Calculated properties

We ran DFT (r2SCAN) on an O atom (bonded to 1 In and 2 Ga; 3.63 Å from the defect) at interstitial H (charge -1; as H on metal; nearest metals Zn at 1.6 Å, Zn at 1.8 Å, Ga at 2.8 Å, Ga at 3.0 Å and In at 3.1 Å) in a-InGaZnO4 (cooling rate 3 K/ps) (remark: not checked against measurements; a learned potential made the glass; usually not the lowest form at this charge; without the cell's charged background, about 0.2 eV higher per unit of positive charge; with the core hole its sign may differ) and found that its initial-state contribution to the O 1s binding energy shift from the average over O atoms in the defect-free film is 0.12 eV and its initial-state chemical shift of the O 1s XPS binding energy from the same atom's defect-free value is -0.14 eV.